Simulation summary

β-Si3N4 (P63/m), (0001) surface, 5.8 Å film by HSE06@PBE -> electron affinity χ 3.27 eV [experimental value: Si3N4 (amorphous): electron affinity 2.1 eV]
2H-SnS2 (P-3m1), sheet, 4 layers by DFT-LDA -> electron affinity χ 5.58 eV [experimental value: SnS2 (P-3m1): electron affinity 4.2 eV]
CdSe, (110) surface slab, ~9 Å thick, outermost Se replaced by S by DFT (PBE) -> electron affinity χ 4.51 eV
wurtzite InN(11-20) (P63mc), 3.5 Å thick by DFT-LDA -> electron affinity χ 4.68 eV [experimental value: InN (P63mc): electron affinity 5.8 eV]
rock salt CaO(110), 5.1 Å thick by HSE06@PBE -> electron affinity χ 1.67 eV [experimental value: CaO (Fm-3m): electron affinity 0.8 eV (approximate)]
In3Al3P3Sb2As (P31m), (10-10) surface, 6.3 Å film by RPBE+D3 -> electron affinity χ 4.42 eV
wurtzite Si0.5Ge0.5(10-10), d_slab = 16.9 Å, hydrogen termination by SCAN -> electron affinity χ 3.63 eV
ordered In0.75Ga0.25N(010) (Cm), 8.6 Å thick by optB88-vdW -> electron affinity χ 4.90 eV
NaBeAs (P63/mmc), (11-20) surface, 7.6 Å film by LAK -> electron affinity χ 2.63 eV
YLuN2(110) (P4/mmm), 7.1 Å thick by HSE06 hybrid DFT -> electron affinity χ 2.51 eV
AlN, (10-10) surface slab, ~8 Å thick, outermost Al replaced by Sc by DFT (PBEsol) -> electron affinity χ 1.93 eV
ordered Ga0.5Al0.5Sb(010) (Cm), 8.8 Å thick by DFT (PBE) -> electron affinity χ 3.95 eV